With LAK on r2SCAN geometries, we obtain for an O atom (bonded to 3 Ga at 1.86 to 2.09 Å) in amorphous Ga2O3 (defect-free, quenched sample 5) (remark: such values missed their lab check; a learned potential made the glass; the sign means little, as η is near 1) a C_Q(¹⁷O) of -4.18 MHz.
With HSE06 on r2SCAN geometries, we obtain for an O atom (bonded to 3 Ga; 3.83 Å from the defect) at interstitial H (charge -1; as H on metal; nearest metals Zn at 1.6 Å, Zn at 1.7 Å, Zn at 2.8 Å, Ga at 3.0 Å and Zn at 3.1 Å) in amorphous Ga-Zn oxide (Ga:Zn = 2:1) (remark: such values missed their lab check; a learned potential made the glass; usually not the lowest form at this charge) a C_Q(¹⁷O) of 5.98 MHz.
With HSE06 on r2SCAN geometries, we obtain for an O atom (bonded to 1 Ga and 2 Zn; 3.00 Å from the defect) at an O vacancy holding one H (charge -1; as H on metal; the missing O was bonded to 1 Ga and 3 Zn; nearest metals Zn at 1.6 Å, Zn at 2.2 Å, Zn at 2.2 Å, Ga at 2.3 Å and Zn at 3.3 Å) in amorphous Ga-Zn oxide (Ga:Zn = 1:5) (remark: such values missed their lab check; a learned potential made the glass; it may ionize in a larger cell; metals trap two of the electrons, and in HSE06 such forms are almost never as stable as charge +1) a C_Q(¹⁷O) of 5.07 MHz.
Calculations on an O atom (bonded to 2 In and 2 Zn; 3.10 Å from the defect) at interstitial H (charge +1; as a hydroxyl; nearest metals Zn at 2.3 Å, Zn at 2.5 Å, In at 2.8 Å, In at 2.8 Å and In at 3.0 Å) in In-Zn-O in the amorphous phase (In:Zn at. ratio 1:3) with LAK on r2SCAN geometries (remark: such values missed their lab check; a learned potential made the glass; includes a lasting rearrangement of the glass) yield a C_Q(¹⁷O) of 3.21 MHz.
With r2SCAN, we obtain for an O atom (bonded to 1 In and 2 Ga; 3.66 Å from the defect) at interstitial H (charge +1; as a hydroxyl; nearest metals Ga at 2.3 Å, Ga at 2.5 Å, Ga at 2.6 Å, Ga at 3.0 Å and Ga at 3.2 Å) in In-Ga-O in the amorphous phase (In:Ga at. ratio 1:5) (remark: such values missed their lab check; a learned potential made the glass) a C_Q(¹⁷O) of 5.33 MHz and an electric field gradient asymmetry parameter of 0.46.
With HSE06 on r2SCAN geometries, we obtain for an O atom (bonded to 1 In and 2 Ga; 2.80 Å from the defect) at an O vacancy with one H 2.6 Å away (charge -1; as H on metal; the missing O was bonded to 3 In; the metals nearest to the vacant site are In at 1.5 Å, In at 2.0 Å, In at 2.3 Å, Ga at 3.1 Å and Zn at 3.2 Å) in a-InGaZnO (In:Ga:Zn = 2:3:1) (remark: such values missed their lab check; a learned potential made the glass; metals trap two of the electrons, and in HSE06 such forms are almost never as stable as charge +1; the sign means little, as η is near 1) a C_Q(¹⁷O) of -4.57 MHz.
With r2SCAN, we obtain for an O atom (bonded to 2 In and 2 Zn; 2.66 Å from the defect) at interstitial H (charge -1; as H on metal; nearest metals Zn at 1.7 Å, Zn at 1.9 Å, Zn at 2.5 Å, Zn at 2.8 Å and Zn at 3.1 Å) in a-InGaZnO (In:Ga:Zn = 2:1:3) (remark: such values missed their lab check; a learned potential made the glass; usually not the lowest form at this charge; includes a lasting rearrangement of the glass) a C_Q(¹⁷O) of -2.01 MHz and an electric field gradient asymmetry parameter of 0.34.
Calculations on an O atom (bonded to 2 In and 1 Ga at 1.84 to 2.27 Å) in a-InGaZnO (In:Ga:Zn = 1:4:1) (defect-free, quenched sample 5) with r2SCAN with semicore states (remark: such values missed their lab check; a learned potential made the glass) yield a C_Q(¹⁷O) of 5.68 MHz.
Calculations on an O atom (bonded to 2 In and 1 Ga; 3.43 Å from the defect) at interstitial H (charge -1; as a hydroxyl; nearest metals Ga at 2.3 Å, Ga at 2.4 Å, Ga at 2.6 Å, Ga at 3.0 Å and In at 3.3 Å) in In-Ga-O in the amorphous phase (In:Ga at. ratio 1:2) with LAK on r2SCAN geometries (remark: such values missed their lab check; a learned potential made the glass; metals trap two of the electrons, and in HSE06 such forms are almost never as stable as charge +1) yield a C_Q(¹⁷O) of 4.41 MHz.
Calculations on an O atom (bonded to 1 In and 2 Ga at 1.83 to 2.09 Å) in a-InGaZnO (In:Ga:Zn = 1:3:2) (defect-free, quenched sample 6) with r2SCAN with semicore states (remark: such values missed their lab check; a learned potential made the glass) yield a C_Q(¹⁷O) of 5.26 MHz.
With HSE06 on r2SCAN geometries, we obtain for an O atom (bonded to 3 In; 3.31 Å from the defect) at interstitial H (charge +1; as a hydroxyl; nearest metals In at 2.6 Å, In at 2.7 Å, In at 2.7 Å, Zn at 2.8 Å and In at 2.9 Å) in In-Zn-O in the amorphous phase (In:Zn at. ratio 2:1) (remark: such values missed their lab check; a learned potential made the glass; includes a lasting rearrangement of the glass) a C_Q(¹⁷O) of 6.36 MHz.
With LAK on r2SCAN geometries, we obtain for an O atom (bonded to 1 In and 3 Zn at 1.96 to 2.25 Å) in a-InGaZnO (In:Ga:Zn = 5:1:6) (defect-free, quenched sample 5) (remark: such values missed their lab check; a learned potential made the glass) a C_Q(¹⁷O) of -2.71 MHz.
With HSE06 on r2SCAN geometries, we obtain for an O atom (bonded to 1 In and 2 Ga; 2.12 Å from the defect) at an O vacancy (charge 0; the missing O was bonded to 1 In, 1 Ga and 2 Zn; nearest metals Ga at 1.7 Å, Zn at 2.0 Å, In at 2.4 Å, Zn at 2.5 Å and Ga at 3.2 Å) in a-InGaZnO (In:Ga:Zn = 3:2:1) (remark: such values missed their lab check; a learned potential made the glass; the sign means little, as η is near 1) a C_Q(¹⁷O) of 5.50 MHz.
With LAK on r2SCAN geometries, we obtain for an O atom (bonded to 3 Ga; 2.90 Å from the defect) at an O vacancy with one H 3.9 Å away (charge -1; as H on metal; the missing O was bonded to 2 Ga and 2 Zn; the metals nearest to the vacant site are Ga at 1.4 Å, Ga at 1.7 Å, Ga at 2.1 Å, Ga at 3.0 Å and Ga at 3.6 Å) in amorphous Ga-Zn oxide (Ga:Zn = 5:1) (remark: such values missed their lab check; a learned potential made the glass; metals trap two of the electrons) a C_Q(¹⁷O) of 6.16 MHz.
Calculations on an O atom (bonded to 1 In and 2 Ga; 3.31 Å from the defect) at interstitial H (charge +1; as a hydroxyl; nearest metals Zn at 2.3 Å, Ga at 2.5 Å, In at 2.6 Å, In at 3.4 Å and In at 3.4 Å) in a-InGaZnO (In:Ga:Zn = 4:1:1) with LAK on r2SCAN geometries (remark: such values missed their lab check; a learned potential made the glass; includes a lasting rearrangement of the glass) yield a C_Q(¹⁷O) of 3.94 MHz.
Calculations on an O atom (bonded to 1 In and 2 Ga; 2.96 Å from the defect) at an O vacancy holding one H (charge +1; as H on metal; the missing O was bonded to 1 In and 2 Ga; nearest metals Ga at 1.9 Å, In at 2.2 Å, Ga at 2.4 Å, Ga at 2.9 Å and Ga at 3.5 Å) in amorphous In-Ga oxide (In:Ga = 1:1) with r2SCAN (remark: such values missed their lab check; a learned potential made the glass) yield a C_Q(¹⁷O) of 5.19 MHz and an electric field gradient asymmetry parameter of 0.15.
Calculations on an O atom (bonded to 1 Ga and 2 Zn; 3.18 Å from the defect) at an O vacancy with one H 2.1 Å away (charge +1; as H on metal; the missing O was bonded to 3 Ga; the metals nearest to the vacant site are Ga at 1.9 Å, Ga at 2.2 Å, Ga at 2.4 Å, Zn at 2.6 Å and Zn at 2.7 Å) in Ga-Zn-O in the amorphous phase (Ga:Zn at. ratio 1:2) with HSE06 on r2SCAN geometries (remark: such values missed their lab check; a learned potential made the glass) yield a C_Q(¹⁷O) of 4.82 MHz.
With LAK on r2SCAN geometries, we obtain for an O atom (bonded to 3 In and 1 Zn; to 4 In without the defect; 2.92 Å from the defect) at an O vacancy (charge +2; the missing O was bonded to 4 In; nearest metals In at 2.0 Å, In at 2.5 Å, In at 2.9 Å, In at 3.0 Å and Zn at 3.2 Å) in In-Zn-O in the amorphous phase (In:Zn at. ratio 5:1) (remark: such values missed their lab check; a learned potential made the glass; includes a lasting rearrangement of the glass) a C_Q(¹⁷O) of -3.30 MHz.
Calculations on an O atom (bonded to 4 In; 2.86 Å from the defect) at an O vacancy holding one H (charge -1; as H on metal; the missing O was bonded to 2 In, 1 Ga and 1 Zn; nearest metals Zn at 2.0 Å, Ga at 2.1 Å, In at 2.3 Å, In at 2.5 Å and In at 3.2 Å) in a-InGaZnO (In:Ga:Zn = 3:1:1) with HSE06 on r2SCAN geometries (remark: such values missed their lab check; a learned potential made the glass; it may ionize in a larger cell; metals trap two of the electrons, and in HSE06 such forms are almost never as stable as charge +1) yield a C_Q(¹⁷O) of 1.80 MHz.
Calculations on an O atom (bonded to 3 In; 2.97 Å from the defect) at an O vacancy holding one H (charge -1; as H on metal; the missing O was bonded to 2 In and 1 Ga; nearest metals Ga at 1.5 Å, In at 2.0 Å, In at 2.6 Å, In at 3.2 Å and Ga at 3.2 Å) in In-Ga-O in the amorphous phase (In:Ga at. ratio 2:1) with LAK on r2SCAN geometries (remark: such values missed their lab check; a learned potential made the glass; it may ionize in a larger cell; metals trap two of the electrons, and in HSE06 such forms are almost never as stable as charge +1) yield a C_Q(¹⁷O) of 4.31 MHz.
With r2SCAN with semicore states, we obtain for an O atom (bonded to 4 In at 2.12 to 2.27 Å) (the higher in coupling of 2 such) in a-InGaZnO (In:Ga:Zn = 10:1:1) (defect-free, quenched sample 7) (remark: such values missed their lab check; a learned potential made the glass) a C_Q(¹⁷O) of -2.07 MHz.
Calculations on an O atom (bonded to 1 In and 3 Zn; 3.17 Å from the defect) at interstitial H (charge +1; as a hydroxyl; nearest metals Zn at 2.3 Å, Zn at 2.5 Å, Zn at 2.5 Å, In at 2.6 Å and Zn at 2.7 Å) in In-Zn-O in the amorphous phase (In:Zn at. ratio 1:2) with LAK on r2SCAN geometries (remark: such values missed their lab check; a learned potential made the glass) yield a C_Q(¹⁷O) of -2.24 MHz.
With r2SCAN, we obtain for an O atom (bonded to 1 Ga and 2 Zn; 1.60 Å from the defect) at interstitial H (charge -1; as a hydroxyl; nearest metals Zn at 2.4 Å, Zn at 2.4 Å, Zn at 2.5 Å, Zn at 2.6 Å and Ga at 2.7 Å) in Ga-Zn-O in the amorphous phase (Ga:Zn at. ratio 1:1) (remark: such values missed their lab check; a learned potential made the glass; metals trap two of the electrons; includes a lasting rearrangement of the glass) a C_Q(¹⁷O) of 2.80 MHz and an electric field gradient asymmetry parameter of 0.83.
With HSE06 on r2SCAN geometries, we obtain for an O atom (bonded to 3 In and 1 Zn; 3.04 Å from the defect) at an O vacancy holding two H (charge 0; as two H on metals; the missing O was bonded to 2 In and 2 Zn; nearest metals Zn at 2.0 Å, In at 2.1 Å, Zn at 2.5 Å, In at 2.7 Å and In at 3.4 Å) in In-Zn-O in the amorphous phase (In:Zn at. ratio 1:1) (remark: such values missed their lab check; a learned potential made the glass; the structure isn't a minimum in HSE06) a C_Q(¹⁷O) of -2.24 MHz.
With LAK on r2SCAN geometries, we obtain for an O atom (bonded to 1 In, 1 Ga and 1 Zn; 3.73 Å from the defect) at an O vacancy holding one H (charge -1; as H on metal; the missing O was bonded to 2 In and 2 Zn; nearest metals In at 2.0 Å, Zn at 2.0 Å, In at 2.1 Å, Zn at 2.3 Å and Ga at 3.4 Å) in a-InGaZnO (In:Ga:Zn = 2:1:2) (remark: such values missed their lab check; a learned potential made the glass; it may ionize in a larger cell; metals trap two of the electrons, and in HSE06 such forms are almost never as stable as charge +1) a C_Q(¹⁷O) of 3.42 MHz.
With r2SCAN with semicore states, we obtain for an O atom (bonded to 3 Ga at 1.85 to 1.93 Å) in a-InGaZnO (In:Ga:Zn = 1:3:6) (defect-free, quenched sample 7) (remark: such values missed their lab check; a learned potential made the glass) a C_Q(¹⁷O) of 5.50 MHz.
With LAK on r2SCAN geometries, we obtain for an O atom (bonded to 1 In, 1 Ga and 2 Zn; 3.60 Å from the defect) at an O vacancy with one H 2.3 Å away (charge -1; as H on metal; the missing O was bonded to 1 In, 2 Ga and 1 Zn; the metals nearest to the vacant site are Ga at 1.6 Å, In at 1.7 Å, Ga at 2.5 Å, Zn at 2.6 Å and In at 3.7 Å) in a-InGaZnO (In:Ga:Zn = 1:2:1) (remark: such values missed their lab check; a learned potential made the glass; metals trap two of the electrons, and in HSE06 such forms are almost never as stable as charge +1) a C_Q(¹⁷O) of 1.42 MHz.
With HSE06 on r2SCAN geometries, we obtain for an O atom (bonded to 2 In and 1 Ga; 3.89 Å from the defect) at interstitial H (charge +1; as a hydroxyl; nearest metals Ga at 2.2 Å, In at 2.6 Å, In at 2.6 Å, In at 2.7 Å and In at 2.7 Å) in In-Ga-O in the amorphous phase (In:Ga at. ratio 3:1) (remark: such values missed their lab check; a learned potential made the glass) a C_Q(¹⁷O) of 4.21 MHz.
With HSE06 on r2SCAN geometries, we obtain for an O atom (bonded to 4 Zn; 2.95 Å from the defect) at an O vacancy holding one H (charge +1; as H on metal; the missing O was bonded to 2 In and 2 Zn; nearest metals Zn at 1.9 Å, In at 2.2 Å, In at 2.4 Å, Zn at 2.7 Å and Zn at 3.6 Å) in amorphous In-Zn oxide (In:Zn = 1:5) (remark: such values missed their lab check; a learned potential made the glass) a C_Q(¹⁷O) of -1.87 MHz.